Within TASK on r²SCAN geometries, Al-doped CdTe (F-43m, 9.0×10²⁰ cm⁻³, 6.25% of Cd sites substituted) (periodic array of neutral dopants, at the undoped r2SCAN+rVV10 lattice, no spin-orbit coupling) (remark: the same calculation in HSE06 missed its lab check) is found to have a calculated doping-induced change in the separation of the host-like conduction and valence band edges of -0.034 eV.

Zn2SnO4 (P4122) with Zr on 6.25% of the Zn sites (1.5×10²¹ cm⁻³) (periodic array of neutral dopants, site beside 6 O, at the undoped r2SCAN lattice, site symmetry 2, no spin-orbit coupling) was studied in TASK on r²SCAN geometries (remark: the same calculation in HSE06 missed its lab check; another form is close in energy, and other methods may prefer it), where its calculated doping-induced change in the separation of the host-like conduction and valence band edges equals -0.049 eV.

Within TASK on r²SCAN geometries, heavily Cd-doped InAlP2 (P-4m2) with 3.12% substitution on the Al sublattice (3.4×10²⁰ cm⁻³) (ordered alloy, periodic array of neutral dopants, at the undoped r2SCAN lattice, no spin-orbit coupling) (remark: the same calculation in HSE06 missed its lab check; the band edge that is followed isn't the host's outermost in this method) is found to have a calculated doping-induced change in the separation of the host-like conduction and valence band edges of -0.039 eV.

V-substituted β-Ga2O3 (C2/m, V on Ga sites, V/(V+Ga) = 4.17 at.%, 1.6×10²¹ cm⁻³) (periodic array of neutral dopants, site beside 6 O, at the undoped r2SCAN lattice, site symmetry m, no spin-orbit coupling) was studied in LAK on r²SCAN geometries (remark: not checked against measurements; other states lie between the host-like edges), where its calculated doping-induced change in the separation of the host-like conduction and valence band edges equals 0.127 eV.

Within HSE06 on r²SCAN geometries, Cd-doped AlAs (F-43m, 6.8×10²⁰ cm⁻³, 3.12% of Al sites substituted) (periodic array of neutral dopants, at the undoped r2SCAN lattice, no spin-orbit coupling) (remark: this method missed its lab check) is found to have a calculated doping-induced change in the separation of the host-like conduction and valence band edges of -0.105 eV.

γ-InSe in space group R3m with P on 6.25% of its Se sites, N(P) = 1.1×10²¹ cm⁻³ (bulk layered crystal, periodic array of neutral dopants, site beside 3 In (in its layer's lower half, along z), at the undoped r2SCAN+rVV10 lattice, site symmetry 3m, no spin-orbit coupling) was studied in HSE06 on r²SCAN+rVV10 geometries (remark: this method missed its lab check; another form is close in energy, and other methods may prefer it), where its calculated doping-induced change in the separation of the host-like conduction and valence band edges equals -0.215 eV.

2H-MoSe2 (space group P63/mmc) with S replacing 2.08% of the Se atoms (6.7×10²⁰ cm⁻³) (bulk layered crystal, periodic array of neutral dopants, at the undoped r2SCAN+rVV10 lattice, no spin-orbit coupling) was studied in r²SCAN on r²SCAN+rVV10 geometries (remark: the same calculation in HSE06 missed its lab check), where its calculated doping-induced change in the separation of the host-like conduction and valence band edges equals 0.001 eV.

Within r²SCAN, rutile GeO2 (P42/mnm) with F on 2.08% of the O sites (1.5×10²¹ cm⁻³) (periodic array of neutral dopants, at the undoped r2SCAN lattice, no spin-orbit coupling) (remark: the same calculation in HSE06 missed its lab check) is found to have a calculated doping-induced change in the separation of the host-like conduction and valence band edges of -0.061 eV.